DFT results

compound  space group  case  functional  remark  result  lab value
GeSi2N4  P21/m  V substituting for Ge, 1 in 4  DFT-PBEsol  -  unit-cell edge length a 7.776 Å; length of lattice vector b 2.970 Å; c-axis length 7.804 Å; average distance from the impurity site to the 4 nearest atoms 1.847 Å; volume change per atom 0.681 %  -
sodium copper oxide Na3CuO2  C2/c  point defect Cd_Na (4-fold site), 1-in-12 replacement  DFT-PBEsol  -  unit-cell edge length a 7.950 Å; length of lattice vector b 10.60 Å; c-axis length 5.279 Å; average distance from the impurity site to the 4 nearest atoms 2.358 Å; volume change per atom 2.146 %  -
La4O4SSe  P2/m  -  DFT-PBEsol  -  unit-cell edge length a 6.984 Å; length of lattice vector b 4.030 Å; c-axis length 6.985 Å; crystal density 6.171 g/cc; mean NN distance 2.520 Å; average nearest-neighbor distance around S (CN = 6) 3.044 Å  -
CSi9  I-4m2  point defect P_Si (site 1 of 5), 1-in-45 replacement  DFT-PBE  -  unit-cell edge length a 3.727 Å; c-axis length 26.27 Å; average distance from the impurity site to the 4 nearest atoms 2.377 Å; volume change per atom 0.361 %  -
nickel oxide NiO  R-3m  point defect Al_Ni, 1-in-14 replacement  DFT-PBEsol  -  unit-cell edge length a 2.921 Å; c-axis length 7.118 Å; average distance from the impurity site to the 6 nearest atoms 1.931 Å; volume change per atom 0.273 %  -
calcium magnesium oxide CaMgO4  P21/c  -  DFT-PBEsol  -  unit-cell edge length a 5.111 Å; length of lattice vector b 5.013 Å; c-axis length 5.168 Å  -
Ge3Si3N8  C2  point defect S_N (site 2 of 4), 1-in-16 replacement  DFT-PBEsol  -  unit-cell edge length a 9.568 Å; length of lattice vector b 6.755 Å; c-axis length 6.674 Å; average distance from the impurity site to the 3 nearest atoms 2.188 Å; volume change per atom 5.011 %  -
Hf3SSe5  Cm  -  PBE+D3(BJ)  -  unit-cell edge length a 13.69 Å; length of lattice vector b 3.703 Å; c-axis length 8.805 Å; crystal density 7.429 g/cc; mean NN distance 2.621 Å; interaxial angle β in the conventional cell 105.5 degrees  -
GeSi5  I-4m2  -  DFT-PBEsol  -  unit-cell edge length a 3.872 Å; c-axis length 16.37 Å  -
2H-BaMnO3  P63/mmc  -  DFT-PBE  not the ground state  unit-cell edge length a 5.759 Å; c-axis length 4.926 Å; crystal density 5.640 g/cc; mean NN distance 2.114 Å; minimum nearest-neighbour distance 1.920 Å  a = 5.7, c = 4.8 Å (BaNiO3 type, low-temperature form); BaMnO3 (β, hexagonal, P63/mmc): density 6.11 g/cm³ (X-ray density)
HfZrO4  P-4m2  -  DFT-PBEsol  -  unit-cell edge length a 3.575 Å; c-axis length 5.161 Å  -
titanium niobium silicide TiNbSi2  Immm  point defect As_Si, with 10% arsenic and +0.5% equibiaxial strain parallel to (001) in the ordered crystal's frame  DFT-PBEsol  -  unit-cell edge length a 3.554 Å; length of lattice vector b 4.497 Å; c-axis length 7.461 Å; average distance from the impurity site to the 12 nearest atoms 2.859 Å; volume change per atom -0.076 %  -